DFT results

GaSe (gallium selenide) in P6_3/mmc was studied in PBE, where its density of states within about 0.2 eV of the Fermi level equals 0.301 states/eV per atom and its mean Fermi velocity equals 7.975 10⁵ m/s.

PbGe2C in P-6m2 was studied in LDA, where its density of states within about 0.2 eV of the Fermi level equals 0.131 states/eV per atom.

A (100)-oriented surface of Pd2GeSi in P2_1 (9.9 Å film) was studied in PW91, where its density of states within about 0.2 eV of the Fermi level equals 0.341 states/eV per atom.

A (110)-oriented surface of B2 IrAl in Pm-3m (6.3 Å film) was studied in PBE, where its density of states within about 0.2 eV of the Fermi level equals 0.518 states/eV per atom.

A (311)-oriented surface of antifluorite diberyllium boride in Fm-3m (11.0 Å film) was studied in PBE, where its density of states within about 0.2 eV of the Fermi level equals 0.317 states/eV per atom.

Within r2SCAN+D3(BJ)-ATM, a (10-10)-oriented surface of Bi2Se in P-3m1 (7.2 Å film) (remark: doubtful) is found to have a density of states within about 0.2 eV of the Fermi level of 0.350 states/eV per atom.

A film with its surfaces parallel to the (010) planes of NiSi2P3 (about 11 Å thick (on the ordered crystal's own axes)) was studied in LDA, where its density of states within about 0.2 eV of the Fermi level equals 0.433 states/eV per atom.

A film with its surfaces parallel to the (0001) planes of Ag (silver) (about 10 Å thick, with In for the outermost Ag) was studied in PBE (remark: doubtful), where its density of states within about 0.2 eV of the Fermi level equals 0.379 states/eV per atom.

Within LDA, the (010) surface of HfTiSi2 in Pmc21 (15.4 Å film) is found to have a density of states within about 0.2 eV of the Fermi level of 0.629 states/eV per atom.

A (11-20)-oriented surface of hexagonal tungsten mononitride in P-6m2 (5.7 Å film) was studied in PBE, where its density of states within about 0.2 eV of the Fermi level equals 0.335 states/eV per atom.

Within PBE, a (010)-oriented surface of NiCuAl2 in Cm (5.8 Å film) is found to have a density of states within about 0.2 eV of the Fermi level of 0.500 states/eV per atom.

TaNb2C3 in I4/mmm was studied in PBE, where its density of states within about 0.2 eV of the Fermi level equals 0.295 states/eV per atom.

A (001)-oriented surface of vanadium dioxide(R) (4.3 Å film) was studied in RPBE, where its density of states within about 0.2 eV of the Fermi level equals 0.349 states/eV per atom, its spin polarisation near the Fermi level equals 94.77 % and its largest spin moment on one atom equals 0.881 μB.

NiAs-type chromium monotelluride in P6_3/mmc was studied in revPBE, where its density of states within about 0.2 eV of the Fermi level equals 0.609 states/eV per atom, its spin polarisation near the Fermi level equals 36.93 % and its largest spin moment on one atom equals 3.722 μB. Experiment gives it an ordered moment of 2.45 μB (NiAs type, for Cr).

The (10-10) surface of LaPtIn in P-62m (6.7 Å film) was studied in PBE, where its density of states within about 0.2 eV of the Fermi level equals 0.908 states/eV per atom.

A (100)-oriented surface of Li9Al4 in P-1 (4.3 Å film) was studied in LDA, where its density of states within about 0.2 eV of the Fermi level equals 0.423 states/eV per atom.

Co2Pd in P-3m1 was studied in PBEsol, where its density of states within about 0.2 eV of the Fermi level equals 0.829 states/eV per atom, its mean Fermi velocity equals 3.884 10⁵ m/s, its spin polarisation near the Fermi level equals -59.19 % and its largest spin moment on one atom equals 1.739 μB.

A (10-10)-oriented surface of NbCu in P6_3/mmc (10.3 Å film) was studied in PBEsol, where its density of states within about 0.2 eV of the Fermi level equals 0.799 states/eV per atom.

Within LDA, a film with its surfaces parallel to the (111) planes of Ru (ruthenium) (about 13 Å thick, with Pd for the outermost Ru) is found to have a density of states within about 0.2 eV of the Fermi level of 1.197 states/eV per atom.

Within PBEsol, the (001) surface of Be3Cu in C2/m (12.8 Å film) is found to have a density of states within about 0.2 eV of the Fermi level of 0.180 states/eV per atom.

LiIn in Pm-3m was studied in PBEsol, where its density of states within about 0.2 eV of the Fermi level equals 0.293 states/eV per atom and its mean Fermi velocity equals 12.29 10⁵ m/s.

Within LDA, a (100)-oriented surface of Ni2Cu3 in C2/m (7.2 Å film) is found to have a density of states within about 0.2 eV of the Fermi level of 1.247 states/eV per atom.

A (010)-oriented surface of WMo3 in Cmmm (11.1 Å film) was studied in LDA (remark: doubtful), where its density of states within about 0.2 eV of the Fermi level equals 0.734 states/eV per atom.

GaBSb2 in R3m was studied in PBEsol+D3(BJ), where its density of states within about 0.2 eV of the Fermi level equals 0.073 states/eV per atom.